DFT results

At the PBEsol level, Hf2ZrTiO8 [Pm] (-3.6% [001] uniaxial strain) shows a longest Zr–neighbour distance in the first coordination sphere of 2.308 angstrom and an average transverse strain of 1.358 %.